Relaxed structures from a DFT study of interstitial F at the coincidence interface of Si-terminated NiSi2(111) with Ta-terminated WC-type TaN(0001)

They can include metastable forms and reference structures, such as a clean host or a free molecule. Learned potentials proposed many of the starting structures, and made any amorphous part.

A periodic cell (FN36Ni35Si70Ta48), relaxed in r2SCAN with the first 45 atoms held:
190
Lattice="9.52 3.2978 0 -7.616 6.5957 0 0 0 26.9676" pbc="T T T"
Si 3.81 4.396 0.139
N -1.902 5.495 21.661
N 4.791 1.666 21.769
N 1.925 2.19 21.811
N -0.964 2.732 21.757
N 6.663 3.867 21.811
N 0.955 4.912 21.769
N -4.764 6.065 21.757
N -7.614 6.595 21.839
N 5.684 6.611 21.769
N 2.842 7.132 21.811
N 0.023 7.69 21.757
N 3.81 4.396 21.869
Ta -2.245 3.911 23.131
Ta -0.358 5.991 23.131
Ta -3.103 6.585 23.131
Ta 6.404 2.234 23.228
Ta 0.64 3.231 23.228
Ta 4.386 7.724 23.228
Ta -1.256 1.156 23.312
Ta -5.983 7.106 23.312
Ta 1.533 8.225 23.312
Ta 3.572 2.708 23.351
Ta 5.392 5.034 23.351
Ta 2.467 5.447 23.351
Si -1.953 3.098 25.421
Si 5.538 3.337 25.393
Si 2.029 3.43 25.393
Si 3.864 6.422 25.393
Si -7.614 6.595 25.382
Si -3.953 6.738 25.421
Si 0.2 6.65 25.421
Ni -1.902 5.495 25.767
Ni 0.037 2.178 26.053
Ni -5.744 5.476 26.053
Ni 0.002 8.833 26.053
Ni 3.757 2.24 26.371
Ni 5.704 5.428 26.371
Ni 1.97 5.52 26.371
Si -3.798 4.416 26.811
Si -0.019 4.393 26.811
Si -1.889 7.677 26.811
Si 1.878 1.098 26.934
Si 7.633 4.372 26.934
Si 1.92 7.719 26.934
Si -1.914 5.471 1.291
Si -0.014 2.163 1.433
Si -5.726 5.47 1.434
Si -0.008 8.763 1.434
Si 3.789 2.183 1.623
Si 5.689 5.448 1.626
Si 1.909 5.453 1.623
Ni -0.063 4.339 2.231
Ni -3.813 4.417 2.222
Ni -1.879 7.63 2.236
Ni 1.854 1.042 2.29
Ni 7.641 4.34 2.299
Ni 1.889 7.69 2.291
Ni 3.796 4.357 2.444
Si -1.948 3.258 3.04
Si -0.006 6.532 3.039
Si -3.816 6.576 3.042
Si 1.86 3.248 3.055
Si 5.719 3.236 3.064
Si 3.806 6.587 3.051
Si 1.891 9.843 3.098
Si 1.858 1.021 4.612
Si -0.068 4.306 4.58
Si 7.604 4.314 4.62
Si -3.836 4.372 4.569
Si -1.906 7.607 4.585
Si 1.875 7.622 4.612
Si 3.78 4.323 4.69
Ni -1.993 3.216 5.375
Ni 1.851 3.223 5.365
Ni 5.696 3.209 5.381
Ni -0.011 6.479 5.375
Ni 3.798 6.542 5.357
Ni -3.836 6.569 5.377
Ni 1.88 9.792 5.43
Si -0.058 2.131 6.101
Si -0.043 8.678 6.139
Si 3.769 2.148 6.186
Si -5.71 5.41 6.166
Si -1.952 5.42 6.158
Si 1.901 5.415 6.164
Si 5.655 5.403 6.204
Si -1.99 3.211 7.725
Si 1.848 3.217 7.701
Si 5.647 3.184 7.721
Si -3.841 6.506 7.728
Si -0.056 6.45 7.728
Si 3.798 6.485 7.701
Si 1.867 9.751 7.726
Ni -0.056 2.105 8.355
Ni -1.975 5.394 8.444
Ni -0.091 8.654 8.415
Ni 3.754 2.143 8.514
Ni -5.715 5.334 8.47
Ni 1.907 5.385 8.471
Ni 5.624 5.368 8.55
Si 1.844 0.96 9.128
Si 7.585 4.294 9.15
Si 1.834 7.577 9.209
Si -0.085 4.316 9.272
Si 3.74 4.298 9.447
Si -2 7.512 9.402
Si -3.755 4.279 9.475
Si -0.022 1.965 10.644
Si -0.112 8.684 10.665
Si -5.708 5.233 10.791
Si 1.839 5.357 10.84
Si 3.716 2.089 10.858
Si 5.653 5.356 10.915
Ni 1.812 0.821 11.35
Ni 7.611 4.215 11.387
Ni 0.076 4.029 11.459
Ni 1.811 7.622 11.456
Ni -2.12 7.661 11.77
Ni -3.838 4.118 11.922
Ni 3.735 4.27 11.883
Si 1.856 9.799 12.335
Si 1.891 2.801 12.374
Si -1.691 2.907 12.353
Si 5.76 3.29 12.399
Si -1.715 5.416 12.402
Si -4.148 6.374 12.375
Si 3.612 6.539 12.429
Si -0.067 7.392 12.65
F 1.006 5.019 13.463
Ta 1.626 0.6 14.411
Ta 3.546 2.795 14.531
Ta 8.209 4.404 14.451
Ta 5.366 4.982 14.518
Ta 1.612 8.254 14.497
Ta 0.599 3.274 14.575
Ta -2.271 3.876 14.596
Ta -5.031 4.441 14.567
Ta 2.614 5.525 14.63
Ta -3.115 6.665 14.624
Ta -1.261 8.79 14.612
Ta -0.328 6.03 14.691
N 0.008 0.012 15.939
N 1.908 2.225 15.967
N -0.964 2.734 15.999
N -3.816 3.316 16.041
N 6.652 3.871 15.996
N 3.83 4.413 16.032
N -4.75 6.096 16
N 2.891 7.151 16.02
N 0.025 7.701 16.042
N 4.758 1.683 16.065
N 0.979 4.942 16.059
N -1.905 5.514 16.083
Ta 1.587 0.565 17.421
Ta -1.264 1.103 17.428
Ta 1.603 8.26 17.444
Ta 6.357 2.215 17.471
Ta 3.493 2.764 17.462
Ta 0.64 3.296 17.456
Ta -2.218 3.853 17.462
Ta -5.072 4.416 17.459
Ta 5.403 4.958 17.462
Ta 2.555 5.507 17.483
Ta -0.303 6.055 17.488
Ta -3.174 6.617 17.47
N 0.006 0.01 18.892
N 4.763 1.672 18.906
N 1.912 2.2 18.901
N -0.947 2.74 18.892
N 6.672 3.863 18.905
N 3.816 4.403 18.924
N 0.969 4.942 18.907
N -1.902 5.502 18.891
N -4.769 6.062 18.892
N 5.707 6.599 18.899
N 2.859 7.155 18.912
N 0.018 7.713 18.903
Ta 0.644 3.286 20.349
Ta -2.225 3.841 20.316
Ta -0.302 6.047 20.322
Ta -3.174 6.611 20.318
Ta 1.587 0.557 20.359
Ta -1.267 1.098 20.361
Ta 6.359 2.215 20.353
Ta 3.499 2.758 20.382
Ta 5.391 4.952 20.382
Ta 2.546 5.492 20.387
Ta 4.433 7.701 20.35
Ta 1.596 8.251 20.366

A periodic cell (FN36Ni35Si70Ta48), relaxed in r2SCAN with the first 45 atoms held:
190
Lattice="9.52 3.2978 0 -7.616 6.5957 0 0 0 26.9676" pbc="T T T"
Si 3.81 4.396 0.139
N -1.902 5.495 21.661
N 4.791 1.666 21.769
N 1.925 2.19 21.811
N -0.964 2.732 21.757
N 6.663 3.867 21.811
N 0.955 4.912 21.769
N -4.764 6.065 21.757
N -7.614 6.595 21.839
N 5.684 6.611 21.769
N 2.842 7.132 21.811
N 0.023 7.69 21.757
N 3.81 4.396 21.869
Ta -2.245 3.911 23.131
Ta -0.358 5.991 23.131
Ta -3.103 6.585 23.131
Ta 6.404 2.234 23.228
Ta 0.64 3.231 23.228
Ta 4.386 7.724 23.228
Ta -1.256 1.156 23.312
Ta -5.983 7.106 23.312
Ta 1.533 8.225 23.312
Ta 3.572 2.708 23.351
Ta 5.392 5.034 23.351
Ta 2.467 5.447 23.351
Si -1.953 3.098 25.421
Si 5.538 3.337 25.393
Si 2.029 3.43 25.393
Si 3.864 6.422 25.393
Si -7.614 6.595 25.382
Si -3.953 6.738 25.421
Si 0.2 6.65 25.421
Ni -1.902 5.495 25.767
Ni 0.037 2.178 26.053
Ni -5.744 5.476 26.053
Ni 0.002 8.833 26.053
Ni 3.757 2.24 26.371
Ni 5.704 5.428 26.371
Ni 1.97 5.52 26.371
Si -3.798 4.416 26.811
Si -0.019 4.393 26.811
Si -1.889 7.677 26.811
Si 1.878 1.098 26.934
Si 7.633 4.372 26.934
Si 1.92 7.719 26.934
Si -1.961 5.543 1.294
Si -0.069 2.248 1.435
Si -5.781 5.553 1.437
Si -0.064 8.844 1.433
Si 3.72 2.275 1.63
Si 5.618 5.543 1.623
Si 1.851 5.553 1.618
Ni -0.116 4.446 2.232
Ni -3.878 4.508 2.227
Ni -1.944 7.725 2.216
Ni 1.782 1.139 2.303
Ni 7.561 4.446 2.292
Ni 1.824 7.8 2.287
Ni 3.721 4.466 2.451
Si 5.644 3.339 3.05
Si -2.008 3.374 3.031
Si -3.882 6.688 3.027
Si -0.079 6.656 3.036
Si 1.783 3.361 3.069
Si 9.415 3.373 3.101
Si 3.724 6.702 3.056
Si 1.717 1.212 4.623
Si -0.172 4.513 4.584
Si 7.457 4.523 4.611
Si -3.953 4.562 4.576
Si -2.031 7.796 4.56
Si 1.742 7.844 4.611
Si 3.638 4.529 4.698
Ni -2.09 3.44 5.366
Ni 1.718 3.416 5.393
Ni 5.549 3.394 5.363
Ni 9.315 3.438 5.438
Ni -0.141 6.715 5.369
Ni -3.961 6.771 5.351
Ni 3.651 6.769 5.368
Si 5.532 5.619 6.107
Si -5.871 5.674 6.114
Si -2.079 5.654 6.148
Si 3.625 2.349 6.198
Si -0.201 2.357 6.172
Si 1.743 5.633 6.156
Si -0.203 8.911 6.191
Si 5.447 3.442 7.703
Si -2.149 3.52 7.719
Si 1.649 3.49 7.733
Si 9.229 3.507 7.742
Si -4.037 6.81 7.707
Si -0.254 6.773 7.726
Si 3.586 6.816 7.694
Ni -5.966 5.74 8.379
Ni -2.164 5.714 8.431
Ni 5.452 5.658 8.376
Ni -0.254 2.434 8.472
Ni 3.549 2.398 8.547
Ni 1.685 5.684 8.462
Ni -0.324 8.981 8.514
Si 1.641 7.916 9.141
Si -4.058 4.619 9.231
Si 7.367 4.627 9.23
Si 1.613 1.324 9.273
Si 3.535 4.581 9.288
Si -0.327 4.655 9.37
Si -2.222 7.793 9.501
Si 5.349 5.679 10.613
Si -6.104 5.775 10.676
Si -0.357 2.524 10.833
Si 1.628 5.754 10.792
Si -0.443 9.009 10.845
Si 3.506 2.382 10.915
Ni -4.416 4.549 11.442
Ni 1.544 8.006 11.368
Ni 1.537 1.356 11.543
Ni 7.283 4.604 11.481
Ni 3.53 4.63 11.635
Ni -0.212 4.796 11.65
Ni -2.357 7.906 12.013
Si 1.683 3.604 12.328
Si 9.279 3.443 12.361
Si 5.463 3.544 12.424
Si -2.311 5.295 12.407
Si -4.407 6.659 12.405
Si 3.23 6.89 12.394
Si -0.201 7.084 12.369
Si -3.333 3.065 12.669
F -0.83 2.726 13.47
Ta 1.617 8.154 14.4
Ta 3.55 2.727 14.487
Ta -4.983 4.379 14.494
Ta 2.6 5.41 14.534
Ta -5.986 7.107 14.504
Ta 8.263 4.307 14.584
Ta 5.43 4.888 14.615
Ta -0.268 5.967 14.595
Ta -3.114 6.602 14.614
Ta -1.251 8.741 14.561
Ta 0.74 3.271 14.663
Ta -2.135 3.872 14.671
N 2.912 7.111 15.945
N 1.966 2.175 16.02
N -3.764 3.287 16.037
N 6.701 3.793 16.038
N 3.842 4.356 16.031
N -4.731 6.034 16.008
N 0.048 7.645 15.995
N -2.818 8.245 16.029
N 1.928 9.849 15.965
N -0.913 2.687 16.068
N 1.017 4.909 16.051
N -1.874 5.485 16.069
Ta -5.054 4.379 17.438
Ta -6.003 7.12 17.441
Ta 1.622 8.217 17.42
Ta 3.522 2.729 17.462
Ta 0.67 3.269 17.484
Ta -2.195 3.823 17.484
Ta 8.28 4.359 17.468
Ta 5.423 4.926 17.475
Ta 2.578 5.476 17.458
Ta -0.278 6.024 17.461
Ta -3.152 6.584 17.463
Ta -1.234 8.77 17.459
N 1.934 2.175 18.913
N -0.929 2.718 18.909
N 6.685 3.834 18.917
N 3.829 4.382 18.92
N 0.987 4.928 18.907
N -1.882 5.485 18.888
N -4.751 6.033 18.892
N 5.718 6.578 18.903
N 2.873 7.129 18.895
N 0.034 7.685 18.889
N -2.834 8.242 18.9
N 1.928 9.87 18.902
Ta -2.217 3.831 20.321
Ta -0.293 6.036 20.316
Ta -3.165 6.598 20.315
Ta 4.439 7.688 20.346
Ta 3.508 2.746 20.382
Ta 0.654 3.276 20.357
Ta 8.261 4.382 20.372
Ta 5.398 4.94 20.385
Ta 2.554 5.481 20.381
Ta -6.02 7.139 20.364
Ta 1.604 8.235 20.359
Ta -1.249 8.795 20.351

A periodic cell (FN36Ni35Si70Ta48), relaxed in r2SCAN with the first 45 atoms held:
190
Lattice="9.52 3.2978 0 -7.616 6.5957 0 0 0 26.9676" pbc="T T T"
Si 3.81 4.396 0.139
N -1.902 5.495 21.661
N 4.791 1.666 21.769
N 1.925 2.19 21.811
N -0.964 2.732 21.757
N 6.663 3.867 21.811
N 0.955 4.912 21.769
N -4.764 6.065 21.757
N -7.614 6.595 21.839
N 5.684 6.611 21.769
N 2.842 7.132 21.811
N 0.023 7.69 21.757
N 3.81 4.396 21.869
Ta -2.245 3.911 23.131
Ta -0.358 5.991 23.131
Ta -3.103 6.585 23.131
Ta 6.404 2.234 23.228
Ta 0.64 3.231 23.228
Ta 4.386 7.724 23.228
Ta -1.256 1.156 23.312
Ta -5.983 7.106 23.312
Ta 1.533 8.225 23.312
Ta 3.572 2.708 23.351
Ta 5.392 5.034 23.351
Ta 2.467 5.447 23.351
Si -1.953 3.098 25.421
Si 5.538 3.337 25.393
Si 2.029 3.43 25.393
Si 3.864 6.422 25.393
Si -7.614 6.595 25.382
Si -3.953 6.738 25.421
Si 0.2 6.65 25.421
Ni -1.902 5.495 25.767
Ni 0.037 2.178 26.053
Ni -5.744 5.476 26.053
Ni 0.002 8.833 26.053
Ni 3.757 2.24 26.371
Ni 5.704 5.428 26.371
Ni 1.97 5.52 26.371
Si -3.798 4.416 26.811
Si -0.019 4.393 26.811
Si -1.889 7.677 26.811
Si 1.878 1.098 26.934
Si 7.633 4.372 26.934
Si 1.92 7.719 26.934
Si -1.895 5.506 1.29
Si 0.004 2.203 1.429
Si -5.695 5.514 1.427
Si 0.018 8.801 1.43
Si 3.813 2.228 1.623
Si 1.937 5.503 1.624
Si 5.71 5.491 1.624
Ni -0.037 4.385 2.226
Ni -3.785 4.458 2.233
Ni -1.85 7.678 2.23
Ni 1.878 1.095 2.29
Ni 7.661 4.382 2.29
Ni 1.931 7.757 2.275
Ni 3.821 4.408 2.447
Si -1.912 3.301 3.038
Si -3.786 6.634 3.031
Si 0.043 6.595 3.007
Si 0.016 0.017 3.1
Si 1.889 3.304 3.061
Si 5.748 3.291 3.066
Si 3.835 6.639 3.057
Si 1.916 1.124 4.61
Si -0.004 4.401 4.565
Si 7.651 4.408 4.613
Si -3.777 4.458 4.58
Si -1.832 7.705 4.572
Si 1.956 7.75 4.592
Si 3.838 4.417 4.694
Ni 0.106 6.602 5.314
Ni 0.028 0.036 5.439
Ni -1.921 3.301 5.376
Ni 1.906 3.322 5.375
Ni 5.752 3.304 5.387
Ni 3.85 6.638 5.369
Ni -3.767 6.677 5.362
Si -1.836 5.542 6.041
Si -5.654 5.537 6.121
Si 0.026 8.79 6.137
Si 0.017 2.249 6.161
Si 3.828 2.261 6.197
Si 1.96 5.503 6.187
Si 5.723 5.499 6.206
Si 0.026 0.042 7.737
Si -1.865 3.339 7.718
Si 1.922 3.346 7.723
Si 5.725 3.306 7.741
Si 0.095 6.615 7.664
Si 3.827 6.579 7.696
Si -3.722 6.673 7.702
Ni -1.777 5.573 8.255
Ni -5.638 5.498 8.399
Ni -0.004 8.799 8.424
Ni 0.039 2.272 8.46
Ni 3.823 2.277 8.531
Ni 1.984 5.487 8.543
Ni 5.698 5.503 8.569
Si -3.74 4.44 8.989
Si 1.93 1.115 9.196
Si 7.663 4.421 9.182
Si 1.901 7.718 9.153
Si -0.017 4.499 9.407
Si -1.905 7.648 9.382
Si 3.834 4.399 9.506
F -3.011 4.916 10.371
Si -5.825 5.521 10.647
Si -0.041 8.782 10.735
Si 0.04 2.254 10.758
Si 3.812 2.201 10.927
Si 1.923 5.481 10.911
Si 5.688 5.461 10.994
Ni 1.86 1.044 11.442
Ni 7.711 4.332 11.399
Ni 1.905 7.75 11.389
Ni 0.102 4.421 11.826
Ni -1.914 7.789 11.754
Ni 3.765 4.387 11.962
Si 1.895 9.871 12.348
Si 1.917 3.108 12.438
Si 5.83 3.382 12.397
Si 0.143 6.929 12.396
Si -1.596 2.948 12.474
Ni -3.719 3.88 12.525
Si -1.879 5.52 12.544
Si -4.464 6.118 12.546
Si 3.618 6.663 12.451
Ta 1.596 0.588 14.453
Ta 3.52 2.764 14.539
Ta 8.208 4.372 14.464
Ta 5.357 4.969 14.507
Ta 1.601 8.184 14.455
Ta 0.575 3.303 14.592
Ta 2.526 5.443 14.564
Ta -0.298 5.978 14.647
Ta -3.129 6.642 14.617
Ta -1.266 8.74 14.569
Ta -2.273 3.864 14.693
Ta -5.09 4.437 14.651
N 1.899 9.882 15.935
N 1.907 2.215 15.99
N -0.979 2.714 16.038
N 6.638 3.835 15.977
N 3.804 4.393 16.013
N -4.764 6.081 16.031
N 2.845 7.112 16.017
N 0.027 7.675 16.021
N 4.767 1.661 16.051
N 0.961 4.914 16.071
N -1.912 5.5 16.092
N 5.688 6.59 16.061
Ta 1.578 0.551 17.433
Ta 8.245 4.38 17.432
Ta 1.589 8.241 17.435
Ta 3.488 2.748 17.459
Ta 0.63 3.281 17.466
Ta -2.229 3.834 17.488
Ta 5.389 4.936 17.458
Ta 2.539 5.487 17.471
Ta -0.313 6.039 17.48
Ta -3.179 6.604 17.474
Ta 4.43 7.694 17.476
Ta -1.264 8.793 17.455
N 4.76 1.661 18.904
N 1.907 2.19 18.906
N -0.952 2.725 18.902
N 6.664 3.848 18.903
N 3.808 4.391 18.92
N 0.963 4.932 18.91
N -1.907 5.495 18.896
N -4.776 6.052 18.9
N 5.695 6.582 18.91
N 2.846 7.139 18.912
N 0.011 7.701 18.897
N 1.902 9.89 18.894
Ta 6.356 2.208 20.349
Ta -2.23 3.835 20.323
Ta -0.305 6.042 20.32
Ta -3.178 6.606 20.32
Ta 1.583 0.551 20.363
Ta 3.496 2.752 20.381
Ta 0.641 3.28 20.353
Ta 8.249 4.389 20.363
Ta 5.387 4.944 20.382
Ta 2.542 5.486 20.385
Ta 4.427 7.694 20.355
Ta 1.592 8.244 20.363

A periodic cell (FN36Ni35Si70Ta48), relaxed in r2SCAN with the first 45 atoms held:
190
Lattice="9.52 3.2978 0 -7.616 6.5957 0 0 0 26.9676" pbc="T T T"
Si 3.81 4.396 0.139
N -1.902 5.495 21.661
N 4.791 1.666 21.769
N 1.925 2.19 21.811
N -0.964 2.732 21.757
N 6.663 3.867 21.811
N 0.955 4.912 21.769
N -4.764 6.065 21.757
N -7.614 6.595 21.839
N 5.684 6.611 21.769
N 2.842 7.132 21.811
N 0.023 7.69 21.757
N 3.81 4.396 21.869
Ta -2.245 3.911 23.131
Ta -0.358 5.991 23.131
Ta -3.103 6.585 23.131
Ta 6.404 2.234 23.228
Ta 0.64 3.231 23.228
Ta 4.386 7.724 23.228
Ta -1.256 1.156 23.312
Ta -5.983 7.106 23.312
Ta 1.533 8.225 23.312
Ta 3.572 2.708 23.351
Ta 5.392 5.034 23.351
Ta 2.467 5.447 23.351
Si -1.953 3.098 25.421
Si 5.538 3.337 25.393
Si 2.029 3.43 25.393
Si 3.864 6.422 25.393
Si -7.614 6.595 25.382
Si -3.953 6.738 25.421
Si 0.2 6.65 25.421
Ni -1.902 5.495 25.767
Ni 0.037 2.178 26.053
Ni -5.744 5.476 26.053
Ni 0.002 8.833 26.053
Ni 3.757 2.24 26.371
Ni 5.704 5.428 26.371
Ni 1.97 5.52 26.371
Si -3.798 4.416 26.811
Si -0.019 4.393 26.811
Si -1.889 7.677 26.811
Si 1.878 1.098 26.934
Si 7.633 4.372 26.934
Si 1.92 7.719 26.934
Si -1.926 5.491 1.288
Si -0.026 2.192 1.433
Si -5.74 5.496 1.432
Si -0.018 8.787 1.429
Si 3.776 2.208 1.623
Si 1.896 5.479 1.619
Si 5.668 5.479 1.622
Ni -3.834 4.445 2.226
Ni -0.075 4.373 2.236
Ni -1.888 7.655 2.224
Ni 1.839 1.073 2.295
Ni 7.617 4.375 2.279
Ni 1.875 7.717 2.28
Ni 3.779 4.388 2.442
Si -1.964 3.292 3.029
Si 5.703 3.263 3.048
Si -3.825 6.611 3.035
Si -0.019 6.569 3.045
Si 1.843 3.285 3.058
Si 9.477 3.282 3.07
Si 3.783 6.616 3.052
Si 1.824 1.077 4.61
Si -3.871 4.433 4.572
Si -0.095 4.372 4.582
Si 7.554 4.38 4.593
Si -1.925 7.657 4.57
Si 1.845 7.683 4.599
Si 3.748 4.379 4.687
Ni -2.026 3.283 5.359
Ni 1.819 3.283 5.37
Ni 5.664 3.252 5.355
Ni 9.425 3.267 5.383
Ni -3.853 6.637 5.371
Ni -0.029 6.554 5.387
Ni 3.76 6.597 5.365
Si -0.098 2.189 6.07
Si -5.765 5.5 6.081
Si -1.972 5.487 6.147
Si 3.742 2.215 6.194
Si 5.625 5.449 6.173
Si 1.864 5.473 6.189
Si -0.089 8.753 6.169
Si -2.037 3.295 7.711
Si 1.812 3.303 7.701
Si 5.596 3.256 7.701
Si 9.384 3.258 7.682
Si -3.866 6.603 7.728
Si -0.097 6.573 7.744
Si 3.736 6.569 7.696
Ni -0.106 2.165 8.312
Ni -5.816 5.48 8.328
Ni -1.996 5.479 8.424
Ni 3.715 2.233 8.534
Ni 5.569 5.419 8.486
Ni 1.868 5.469 8.532
Ni -0.16 8.778 8.481
Si 1.799 1.066 9.113
Si -3.967 4.366 9.226
Si 7.534 4.416 9.203
Si 1.791 7.71 9.159
Si -0.069 4.366 9.26
Si 3.714 4.389 9.49
Si -2.035 7.627 9.452
Si -0.063 2.279 10.6
Si -5.854 5.559 10.629
Si -0.172 8.878 10.78
Si 3.717 2.231 10.909
Si 5.563 5.496 10.885
Si 1.797 5.552 10.916
F -2.14 4.949 11.077
Ni 1.729 1.138 11.348
Ni 1.793 7.857 11.375
Ni 7.601 4.484 11.46
Ni -4.219 4.351 11.556
Ni 3.689 4.404 11.933
Ni -2.072 7.842 11.881
Si 9.462 3.342 12.347
Si 5.758 3.447 12.43
Si -4.351 6.508 12.413
Si 3.498 6.713 12.427
Si 1.875 3.079 12.474
Ni 0.407 4.786 12.519
Si 0.057 7.094 12.483
Si -1.122 2.97 12.637
Si -1.842 5.498 12.602
Ta 1.621 0.597 14.455
Ta 3.551 2.762 14.543
Ta -5.026 4.431 14.549
Ta 8.23 4.397 14.492
Ta 5.38 4.974 14.543
Ta 2.545 5.448 14.533
Ta 1.626 8.216 14.451
Ta -2.256 3.875 14.632
Ta -3.113 6.639 14.599
Ta -1.24 8.759 14.58
Ta 0.617 3.276 14.674
Ta -0.273 6.005 14.718
N -7.599 6.595 15.944
N 1.948 2.203 16.018
N 6.654 3.846 15.998
N 3.827 4.394 16.014
N -4.747 6.082 15.999
N 5.707 6.599 16.048
N 2.887 7.135 15.974
N 0.046 7.7 16.039
N 4.793 1.664 16.051
N -0.964 2.731 16.052
N 0.98 4.933 16.083
N -1.892 5.502 16.089
Ta 1.597 0.553 17.433
Ta -1.26 1.092 17.445
Ta -5.073 4.404 17.448
Ta 1.611 8.251 17.433
Ta 6.367 2.205 17.463
Ta 3.507 2.752 17.465
Ta 0.649 3.288 17.487
Ta -2.221 3.842 17.48
Ta 5.403 4.946 17.461
Ta 2.559 5.498 17.465
Ta -0.296 6.05 17.496
Ta -3.165 6.605 17.469
N 4.771 1.664 18.905
N 1.921 2.192 18.913
N -0.945 2.733 18.906
N 6.673 3.854 18.909
N 3.819 4.399 18.921
N 0.978 4.94 18.916
N -1.899 5.498 18.897
N -4.765 6.052 18.892
N -7.606 6.596 18.897
N 5.705 6.591 18.904
N 2.862 7.146 18.903
N 0.024 7.708 18.904
Ta -2.225 3.838 20.321
Ta -0.299 6.045 20.325
Ta -3.172 6.608 20.318
Ta 4.434 7.697 20.348
Ta 1.59 0.552 20.363
Ta 6.362 2.211 20.352
Ta 3.502 2.755 20.383
Ta 0.647 3.283 20.358
Ta 8.255 4.391 20.366
Ta 5.393 4.948 20.382
Ta 2.549 5.49 20.384
Ta 1.599 8.246 20.363
